Computed values

formula & space group & functional & absolute RPA energy difference from the ZrBeSi-type form [meV per atom] \\
\hline
CoScTe & F-43m & derived from the RPA on a second structure type (on r2SCAN's orbitals) & 277 \\